Simulation summary

Compound, Space group, System, Method, Lowest optical-branch frequency at the BZ center (negative for an imaginary mode) [cm-1]
CrSe2, P63/mmc, -, LDA, 27.22
rutile SnO2, P42/mnm, "+2% biaxial strain in the (110) plane, other dimensions held", AM05, 130.5